Calculated properties

compound & space group & method & remark & result & experimental value \\
\hline
Ruddlesden-Popper Sr2TiO4 & I4/mmm & DFT (LDA) & - & highest phonon at Γ with LO-TO splitting 754 cm⁻¹ & - \\
ISbSe & Pnma & DFT-PBEsol & - & highest phonon at Γ with LO-TO splitting 211 cm⁻¹ & - \\
pretulite (O4PSc) & - & r2SCAN, harmonic & - & highest phonon at Γ with LO-TO splitting 1203 cm⁻¹ & - \\
scheelite-type BaO4W & I41/a & r2SCAN0 & - & highest phonon at Γ with LO-TO splitting 978 cm⁻¹ & - \\
AlN & F-43m & r2SCAN0 & - & highest phonon at Γ with LO-TO splitting 942 cm⁻¹; LO phonon at Γ 942 cm⁻¹ & zone-centre LO phonon 902 cm⁻¹ (zincblende) \\
sphalerite-type CdTe & - & revPBE+D3 & - & highest phonon at Γ with LO-TO splitting 167 cm⁻¹; LO phonon at Γ 167 cm⁻¹ & zone-centre LO phonon 166 cm⁻¹ (single crystal, 293 K, polished on cloth, infrared reflectivity) \\
scheelite-type CaMoO4 & I41/a & HSE06+D3 & - & highest phonon at Γ with LO-TO splitting 954 cm⁻¹ & - \\
scheelite-type BaMoO4 & I41/a & DFT (LDA) & - & highest phonon at Γ with LO-TO splitting 915 cm⁻¹ & - \\
CdO & Fm-3m & DFT (LDA) & the same as without the splitting, since it is a metal in LDA & highest phonon at Γ with LO-TO splitting 269 cm⁻¹ & zone-centre LO phonon 65.5 meV \\
cadmoselite (CdSe) & - & HSEsol & - & highest phonon at Γ with LO-TO splitting 210 cm⁻¹ & zone-centre LO phonon 218 cm⁻¹ (hexagonal, infrared lattice spectra) \\
cubic BP & - & PBE0 & - & highest phonon at Γ with LO-TO splitting 851 cm⁻¹; LO phonon at Γ 851 cm⁻¹ & zone-centre LO phonon 829 cm⁻¹ (zincblende) \\
Mn3O4 & I41/amd & DFT-PBEsol & - & highest phonon at Γ with LO-TO splitting 619 cm⁻¹ & - \\
alpha-IrLi2O3 & - & B3LYP & - & highest phonon at Γ with LO-TO splitting 745 cm⁻¹ & - \\
ZnAl2O4 spinel & Fd-3m & revPBE+D3 & - & highest phonon at Γ with LO-TO splitting 809 cm⁻¹ & - \\
zircon-type HoO4P & - & RPBE & - & highest phonon at Γ with LO-TO splitting 1119 cm⁻¹ & - \\
fluorite-type F2Pb & - & revPBE+D3 & - & highest phonon at Γ with LO-TO splitting 312 cm⁻¹; LO phonon at Γ 312 cm⁻¹ & zone-centre LO phonon 337 cm⁻¹ (β) \\
tetragonal CaO4W & - & HSE06+D3 & - & highest phonon at Γ with LO-TO splitting 957 cm⁻¹ & - \\
sulvanite Cu3S4V & P-43m & r2SCAN+D3 & - & highest phonon at Γ with LO-TO splitting 461 cm⁻¹ & - \\
perovskite KMgF3 & Pm-3m & r2SCAN+D3 & - & highest phonon at Γ with LO-TO splitting 579 cm⁻¹ & - \\
strontium hexaferrite (Fe12O19Sr) & - & DFT-PBEsol & the same as without the splitting, since it is a metal in PBEsol & highest phonon at Γ with LO-TO splitting 694 cm⁻¹ & - \\
BiITe & P3m1 & RPBE & it relaxed far from the starting structure & highest phonon at Γ with LO-TO splitting 142 cm⁻¹ & - \\
c-O2Zr & - & HSE06+D3 & - & highest phonon at Γ with LO-TO splitting 698 cm⁻¹; LO phonon at Γ 698 cm⁻¹ & zone-centre LO phonon 680 cm⁻¹ (fluorite) \\
α-CsCl & Pm-3m & revPBE & - & highest phonon at Γ with LO-TO splitting 131 cm⁻¹; LO phonon at Γ 131 cm⁻¹ & zone-centre LO phonon 164 cm⁻¹ \\
CrO6Sc3 & R-3 & PBE+D3 & - & highest phonon at Γ with LO-TO splitting 710 cm⁻¹ & - \\